crystal	symmetry	case	functional	remark	phonon frequency at the scattering resonance [THz]
diamond-cubic Ge	Fd3̄m, No. 227	Na interstitial (Naᵢ), in the q = +1 charge state	HSE06 (partly with r2SCAN force constants) + T-matrix	not checked against measurements	3.8
4H-CSi	-	W at the Si position (W_Si), neutral defect at the silicon k site in 4H, 2 unpaired spins	PBEsol (partly with r2SCAN force constants) + T-matrix	not checked against measurements; leaves out scattering by the defect's spin or reorientation; from a small supercell, whose images affect the defect strongly	2.5
C	Fd-3m	F on C's site, charge +2, 1 unpaired electron	r2SCAN + T-matrix	not checked against measurements; leaves out scattering by the defect's spin or reorientation	8.9
zinc blende Ge₀.₅Si₀.₅	F4̄3m, No. 216	H interstitial (Hᵢ), ordered cell, defect charge -1	PBEsol (partly with r2SCAN force constants) + T-matrix	not checked against measurements; from a small supercell, whose images affect the defect strongly; the real, disordered material conducts heat much less well	2.2
zinc blende BP	F4̄3m, No. 216	Sb at the B position (Sb_B), q = +1, 1 unpaired spin	HSE06 (partly with r2SCAN force constants) + T-matrix	not checked against measurements; leaves out scattering by the defect's spin or reorientation; from a small supercell, whose images affect the defect strongly	2.9
wurtzite AlN	P6₃mc, No. 186	Ge at the Al position (Ge_Al), in the q = -1 charge state	PBEsol (partly with r2SCAN force constants) + T-matrix	not checked against measurements; the defect's scattering is probably a little low; a weak resonance can come from the cell's size	2.5
zinc-blende GaAs	F-43m	La on Ga's site, neutral, La relaxed off the site	PBEsol (partly with r2SCAN force constants) + T-matrix	not checked against measurements; from a small supercell, whose images affect the defect strongly	1.4
alpha-Al₂O₃	R3̄c, No. 167	Sb at the Al position (Sb_Al), in the q = +2 charge state	PBEsol (partly with r2SCAN force constants) + T-matrix	not checked against measurements; the defect's scattering is probably a little low; a weak resonance can come from the cell's size	4.7